Calculated properties

With PET-OMAD-S (machine-learned potential), we obtain for neutral Zn on the Cd site in rhombohedral MgCdZn4S6 in R3m (relative to the pure elements, supercell of 48 atoms) an energy of formation of -0.54 eV.

Calculations on Nb incorporated on the Zr sublattice in monoclinic Rb2ZrCl2I4 in C2/m (substituted fraction x = 1/4) with PBEsol (remark: doubtful) yield a theoretical maximum gap around the Fermi energy of 1.098 eV.

Calculations on F incorporated on the H sublattice (site 1 of 3) in orthorhombic FrRb4H5 in Immm (substituted fraction x = 1/15) with HSE06 yield a theoretical maximum gap around the Fermi energy of 3.718 eV and a theoretical energy gap between occupied and unoccupied states of 3.718 eV.

Calculations on a (100)-oriented film of Zr2Ni2Sb (thickness ≈ 10 Å, indices referred to the ordered cell, Au substituted for the outermost Ni) with PBEsol yield a DOS near E_F (about ±0.2 eV) of 0.630 states/eV per atom.

With rev-vdW-DF2, we obtain for an orthorhombic SrPtCuAl5(010) slab in Imm2 (film thickness 18.2 Å) an electron work function of 4.02 eV.

Calculations on a tetragonal TiNbMoZn(110) slab in P4mm (film thickness 6.9 Å) with PBEsol yield a DOS near E_F (about ±0.2 eV) of 0.985 states/eV per atom.

With HSE06, we obtain for a tetragonal Ti3Zn2Ga(110) slab in P4/mmm (film thickness 5.9 Å) an electron work function of 3.84 eV.

Calculations on chalcopyrite CdSiSb2 with r²SCAN yield a ΔH_f of 0.02 eV atom⁻¹.